Compound, Space group, System, Theory, Remark, Result
Rb2PdPtO4, C2, C2 order, WC, doubtful: it includes the strain energy of another functional's geometry, relative energy E_rel (reference: Amm2 ordering) 0.594 meV atom⁻¹
triclinic C₄H₈N₂O₂Te, "P1̄, no. 2", -, rVV10, -, orientationally averaged effective hole mass (harmonic average) 2.113 m0
monoclinic ScAl₂BN₄, "P2/m, no. 10", -, r2SCAN, -, average volume per atom 8.8 Å^3/atom
tetragonal MnNiAl₂, "P4/mmm, no. 123", -, MACE-MPA-0 (machine-learned potential), -, ΔHf -0.48 eV/atom
rhombohedral FeIn₂SnO₆, "R3̄, no. 148", magnetic moments reversed on every other (101̄0) plane, PBEsol, -, DOS within ~0.4 eV of EF 0.375 states/eV per atom; max. atomic spin moment ms 3.506 μB; relative energy vs. the run started from ferromagnetic order 4.06 meV per Fe atom
Fe4CoSn4, I4/m, -, MACE-MPA-0 (machine-learned potential), without LO-TO splitting, highest optical phonon frequency at Γ 227 1/cm
orthorhombic AgZn₅, "Cmmm, no. 65", -, PBEsol, -, ΔHf 0.00 eV/atom
InPS3Se, P1, -, HSE06, -, lattice parameter a 5.791 Å; unit-cell edge length b 5.900 Å; c 6.123 Å; D_calc 3.391 g/cc; mean distance to the closest neighbouring atom 2.141 Å
Ni4Cu5Al3, P3m1, -, HSE06, -, calculated bandgap energy 0.00 eV
In2Sb7, P-31m, -, PBEsol, doubtful, DOS within ~0.2 eV of EF 0.564 states/eV per atom
Fe2InSi, P4/mmm, spins alternating (110) planes, PBEsol+SOC, -, net magnetization 0.00 μB/atom
monoclinic Hf₂ZrTiN₄, "C2/m, no. 12", +1.5% biaxial strain parallel to (100), r2SCAN, -, maximum distance from Ti to its first-shell neighbors 2.257 Å; lattice strain perpendicular to the (100) planes -1.138 %
Sc4Ag2HgAl, R-3m, on the lattice of Sc4Ag2ZnAl, HSE06, -, calculated bandgap energy 0.00 eV
monoclinic ZrTeS₄, "P2/m, no. 10", -, r2SCAN+rVV10, doubtful: it includes the strain energy of another functional's geometry, ΔHf -0.92 eV/atom
orthorhombic Fe₃Co₂PdNi₆, "Pmm2, no. 25", -, PBEsol, -, ΔHf -0.05 eV/atom
rhombohedral Sb₂Se₂Te, "R3m, no. 160", shear strain of +2.25% between the [112̄0] and [11̄00] directions, PBEsol+D3(BJ), -, energy difference ΔE with respect to the unstrained lattice 1.610 meV atom⁻¹; τ 0.853 GPa